Computed values

Crystal, Symmetry, Functional, Density [g/cm³], Mean distance to the nearest neighbour [Å], Lattice constant a [Å], Lattice constant c [Å], Mean distance from the P site to its 4 nearest neighbours [Å]
Ga2Al3As4P, No. 160, PBE, 3.970, 2.451, 4.025, 49.28, 2.428